| Compound | Space group | System | Theory | Result | experiment |
|---|---|---|---|---|---|
| ZrOsIrAl | F-43m, cubic | - | LDA | calculated smallest direct gap 0.344 eV | - |
| ordered LiMg0.5Hg0.5F3 | R3, rhombohedral | +1% uniaxial strain along [0001] | HSE06 | calculated smallest direct gap 5.090 eV | - |
| InAl2Sb3 | Imm2 | - | SOGGA11-X | calculated smallest direct gap 2.976 eV | - |
| ordered Cs0.5Rb0.5Te | Pmc2_1, orthorhombic | - | optB88-vdW | calculated smallest direct gap 0.949 eV | - |
| LiScRhSb | F-43m | - | PBEsol | calculated smallest direct gap 1.284 eV | - |
| CuPt-ordered InAlP2 | R3m | at 3 GPa | PBEsol | calculated smallest direct gap 1.755 eV | Al0.5In0.5P (alloy, F-43m): smallest direct gap = 2.61 eV (film, 6e+17 carriers per cm³, p-type cladding layer in laser structure, photoreflectance) |
| ordered Sn0.5Ge0.5O | P4mm, tetragonal | -4.5% biaxial strain in the (001) plane, other dimensions held | HSE12 | calculated smallest direct gap 2.717 eV | - |
| RbKP2F8 | C2 | on the lattice of RbKAs2F8 | AM05 | calculated smallest direct gap 4.927 eV | - |
| YZnSbS | R-3m, rhombohedral | - | HSE06+D3(BJ) | calculated smallest direct gap 0.892 eV; hole mass (harmonic mean over directions) 0.271 m_e; shear modulus (Hill average) 23.97 GPa; Young's modulus (Hill average) 64.56 GPa; elastic constant C11 110.2 GPa; elastic constant C12 61.80 GPa | - |
| ordered In0.25Ga0.5Al0.25P | R3m, rhombohedral | - | M08-HX | calculated smallest direct gap 4.429 eV | - |
| AuNCO | Cmcm, orthorhombic | on the lattice of AgNCO | r²SCAN+D4 | calculated smallest direct gap 1.280 eV | - |
| ZrPd2O6 | P-31m, trigonal | +0.5% uniaxial strain along [1-100] | HSE06 | calculated smallest direct gap 2.730 eV | - |
| CaSnSb2O8 | Cmmm | - | DD-RSH-CAM | calculated smallest direct gap 4.188 eV | - |
| rutile magnesium difluoride | - | started as Pnnm | GW (G0W0@r²SCAN) | calculated smallest direct gap 11.91 eV | band gap = 12.2 eV |
| SnO2 (tin(IV) oxide) | Pmn2_1, orthorhombic | - | DD-RSH-CAM+SOC | calculated smallest direct gap 3.681 eV | SnO2 (tetragonal, P42/mnm): band gap = 3.54 eV (300 K) |
| β-Mg3As2 | P-3m1 | - | PBEsol | calculated smallest direct gap 0.901 eV | Mg3As2 (cubic, Ia-3): band gap = 2.6 eV |